Simulation summary

According to PBEsol, diffusion of the pair of substitutional W and a vacancy on Ni sites along the (011) twin boundary in MnP-type NiSi (remark: not checked against measurements) has a segregation energy from the same defect in bulk NiSi (negative if bound) of -0.52 eV.